NiCoSn4 [I422, tetragonal]
functional: PBEsol+DMFT
max. long-lived d moment (PM state): 0.172 μ_B
largest instantaneous d-electron local moment: 1.382 μ_B
effective mass enhancement: 1.259

V5C4N [R-3m, rhombohedral], on the lattice of Nb5C4N
functional: PBEsol+DMFT
max. long-lived d moment (PM state): 0.548 μ_B
largest instantaneous d-electron local moment: 1.881 μ_B
effective mass enhancement: 1.475

Zr4Ir4FeCoNi2Al4 [I-42m, tetragonal], +4.5% biaxial strain in the (001) plane
functional: PBEsol+DMFT
max. long-lived d moment (PM state): 0.843 μ_B
largest instantaneous d-electron local moment: 1.880 μ_B
effective mass enhancement: 1.814

Fe4IrAl5 [P4/mmm], +1.6% biaxial strain in the (001) plane
functional: PBEsol+DMFT
max. long-lived d moment (PM state): 0.678 μ_B
largest instantaneous d-electron local moment: 1.760 μ_B
effective mass enhancement: 1.738

B2 RuGa
functional: PBEsol+DMFT
max. long-lived d moment (PM state): 0.159 μ_B
largest instantaneous d-electron local moment: 1.468 μ_B
effective mass enhancement: 1.234

CaMgCo4 [F-43m, cubic], +1.5% uniaxial strain along [001]
functional: PBEsol+DMFT
max. long-lived d moment (PM state): 0.702 μ_B
largest instantaneous d-electron local moment: 1.520 μ_B
effective mass enhancement: 2.414

1T-NbSe2, +4.5% shear strain between [0001] and [11-20]
functional: PBEsol+DMFT
max. long-lived d moment (PM state): 0.171 μ_B
largest instantaneous d-electron local moment: 1.707 μ_B
effective mass enhancement: 1.120

Sc5PdSi4 [P4/mmm, tetragonal]
functional: PBEsol+DMFT
max. long-lived d moment (PM state): 0.019 μ_B
largest instantaneous d-electron local moment: 0.767 μ_B
effective mass enhancement: 1.001